{"compound": "Ag2 Hg1 S1 Se3 Sn1", "space_group": "Cm", "system": "mercury-site gallium, on 1 of 4 sublattice sites", "method": "rev-vdW-DF2", "remark": "doubtful: it includes the strain energy of another functional's geometry", "substitution energy [eV]": -0.7}
{"compound": "scandium dioxide (ScO₂)", "space_group": "C2/m", "system": "oxygen-site phosphorus (next to 4 Sc), on 1 of 16 sublattice sites", "method": "DFT (r2SCAN)", "substitution energy [eV]": 5.0}
{"compound": "As2 Bi1 Sr5", "space_group": "Fmmm", "system": "arsenic-site zinc, on 1 of 8 sublattice sites", "method": "SOGGA11", "remark": "doubtful: it includes the strain energy of another functional's geometry", "substitution energy [eV]": 3.4}
{"compound": "Co2 Si1 Y5", "space_group": "Fmmm", "system": "cobalt-site iron (site 1 of 2), on 1 of 8 sublattice sites", "method": "DFT (r2SCAN)", "remark": "doubtful: the cells may be in different spin or electronic states, so their differences needn't come from the stated change", "substitution energy [eV]": -0.3}
{"compound": "Ag1 Pt5 Si1", "space_group": "P4/mmm", "system": "silicon-site arsenic, on 1 of 4 sublattice sites", "method": "r2SCAN+SOC", "substitution energy [eV]": 1.5}
{"compound": "TaNbAsP", "space_group": "Pc", "system": "V substituting for Ta (site 1 of 2), 1 in 8", "method": "SG4", "remark": "doubtful: it includes the strain energy of another functional's geometry", "substitution energy [eV]": 0.4}
{"compound": "Ta4Al2CN", "space_group": "P-3m1", "system": "O substituting for N, 1 in 4", "method": "WC", "remark": "doubtful: it includes the strain energy of another functional's geometry", "substitution energy [eV]": 0.0}
{"compound": "cubic inverse perovskite Ca₃GeO", "system": "calcium-site sodium, on 1 of 24 sublattice sites", "method": "DFT (r2SCAN)", "remark": "doubtful: a reported test of magnetic order or of stability may not show what is said of it", "substitution energy [eV]": 0.8}
{"compound": "palmierite-type strontium orthovanadate", "system": "strontium-site lead (10-fold site), on 1 of 6 sublattice sites", "method": "hybrid DFT (HSE06)", "substitution energy [eV]": 4.6}
{"compound": "lead zirconium oxide (PbZrO₃)", "space_group": "Imma", "system": "zirconium-site niobium, on 1 of 6 sublattice sites", "method": "PET-OMAD-S (machine-learned potential)", "substitution energy [eV]": 2.3}
{"compound": "Ir2 Ta1 Zr1", "space_group": "P4/mmm", "system": "iridium-site ruthenium, on 1 of 16 sublattice sites", "method": "PET-OMat-S (machine-learned potential)", "substitution energy [eV]": 0.5}
{"compound": "orthorhombic zinc silicon nitride", "system": "nitrogen-site germanium (site 2 of 2), on 1 of 16 sublattice sites", "method": "DFT-PBEsol", "substitution energy [eV]": 6.3}
{"compound": "Cd3 Hg1 Se2 Te2", "space_group": "Cm", "system": "tellurium-site sulfur (next to 2 Cd and 2 Hg), on 1 of 8 sublattice sites", "method": "MACE-MPA-0 (machine-learned potential)", "substitution energy [eV]": 0.0}
{"compound": "Hf2 S7 Se1 Sn2", "space_group": "Pm", "system": "tin-site aluminum (next to 4 S and 2 Se), on 1 of 4 sublattice sites", "method": "DFT (LDA)", "remark": "doubtful: it includes the strain energy of another functional's geometry", "substitution energy [eV]": -0.9}
{"compound": "orthorhombic SiS2", "space_group": "Ibam", "system": "I substituting for S, 1 in 24", "method": "HSE06+D3(BJ)", "substitution energy [eV]": 2.3}
{"compound": "Mn5Si3-type Y₅Si₃", "system": "silicon-site cobalt, on 1 of 12 sublattice sites", "method": "DFT-PBEsol", "substitution energy [eV]": 2.3}